LaVO4 (P4/nbm), (100) surface, 11.5 Å film | LDA (remark: doubtful: it includes the strain energy of another functional's geometry) | surface energy σ 0.71 J m⁻²
Pd2AsTe (010) (P21/c, No. 14), 16.1-Å-thick slab | r2SCAN | DOS near EF (about ±0.2 eV) 0.488 states/eV per atom